| Formula | Symmetry | Theory | Shear modulus of elasticity [GPa] | E-modulus [GPa] |
|---|---|---|---|---|
| Cr3GaN | P-4m2 | DFT (r2SCAN) | 68 | 173 |
| K3TaTe2Se2 | Pnma, no. 62 | r²SCAN+rVV10 | 5 | 13 |
| Hf2ZnN | P63/mmc | DFT (r2SCAN) | 95 | 236 |
| RaGe4O9 | P321, no. 150 | DFT (r2SCAN) | 50 | 128 |
| P4O9 | R-3c, no. 167 | r²SCAN+rVV10 | 13 | 33 |
| K3Au5In | Imma, no. 74 | DFT (r2SCAN) | 19 | 49 |
| Na2TeO4 | Pbcn | r²SCAN+rVV10 | 36 | 93 |
| Pd8Sn2As | P4/mmm, no. 123 | DFT (r2SCAN) | 50 | 135 |
| Ga2Se5 | C2, no. 5 | r²SCAN+rVV10 | 14 | 33 |
| Zr2Ni3Si | P63/mmc | DFT (r2SCAN) | 91 | 233 |
| Li2CuSb | F-43m | r²SCAN+rVV10 | 41 | 100 |
| HfVTc | Imma, no. 74 | DFT (r2SCAN) | 71 | 192 |
| Sb16Te3 | R-3m, no. 166 | r²SCAN+D4 | 24 | 60 |
| TiNiGe | Pnma, no. 62 | DFT (r2SCAN) | 92 | 234 |
| Zn4B6O12Se | I-43m, no. 217 | r²SCAN+rVV10 | 88 | 230 |
| Sc2HfO5 | Cmcm, no. 63 | DFT (r2SCAN) | 69 | 182 |